Simulation summary

Y₂PTe (No. 194) / DFT-LDA / density of states within about 0.2 eV of the Fermi level: 0.440 states/eV per atom
Sc-Pt-Al compound ScPtAl (No. 62), (001) surface plane, 15.0 Å thick / HSE06 hybrid DFT / theoretical band gap: 0.00 eV
kesterite-type Cu₂ZnSnSe₄, I_Se defect, substituted fraction x = 1/20 / r2SCAN meta-GGA / lattice constant a: 5.739 Å / lattice constant c: 11.47 Å / mean distance from the doped site to its 4 nearest neighbours: 2.804 Å / change in volume per atom: 2.237 %
HgIn₂PbCl₄ (mercury indium lead chloride) (No. 12) / DFT (PBEsol) / electron effective mass: 0.35 m_e
BaSr₂CaSe₄ (barium strontium calcium selenide) (No. 10), neutral Ca_Sr defect (site 1 of 2), supercell size: 32 atoms / r²SCAN50 / theoretical widest gap near the Fermi level: 5.345 eV / theoretical gap between filled and empty levels: 5.345 eV
Cs₄H₂FBr (No. 47) / HSEsol / electron effective mass: 0.66 m_e
InAlS₂ (indium aluminum sulfide) (No. 5), (100) surface plane, 5.0 Å thick / DFT (PBEsol) / theoretical band gap: 2.65 eV
W-Rh compound WRh₃ (No. 194), Nb_Rh defect, substituted fraction x = 1/18 / DFT (PBEsol) / substitution energy: 0.53 eV
La-Y-Pt-Ga compound La₂YPt₄Ga₃ (No. 21), neutral V_Pt defect (site 3 of 3), supercell size: 30 atoms / HSE06 hybrid DFT / density of states within about 0.4 eV of the Fermi level: 0.532 states/eV per atom
HfZr2Pd (P4/mmm), neutral Hf interstitial, 32-atom cell, from the pure elements / DFT (PBEsol) / formation energy: 4.05 eV
Nb-Pt compound Nb₂Pt₃ (No. 71) / DFT (PBEsol) / volume: 15.7 Å³/atom
triclinic CuWO₄ (No. 2), Bi_Cu defect, substituted fraction x = 1/4 / PBEsol+U (remark: not the ground state) / theoretical gap between filled and empty levels: 0.000 eV
CdHgZn₆Se₈ (cadmium mercury zinc selenide) (No. 8) / r2SCAN meta-GGA / electron effective mass: 0.10 m_e
Fe-Co-Zn compound FeCo₅Zn₂ (No. 139), (100) surface plane, 9.8 Å thick / r2SCAN meta-GGA / work function: 4.86 eV
LaS2 (Pnma), (100) surface, 4.0 Å film / HSE06 hybrid DFT / mean distance to the nearest neighbour: 2.528 Å / distance between the film's outermost nuclei: 2.902 Å / shortest distance between two atoms: 2.101 Å
Mo₂STe₃ (No. 31), 2D sheet, 1-layer / HSE06 hybrid DFT (remark: doubtful: it includes the strain energy of another functional's geometry) / formation energy: -0.46 eV/atom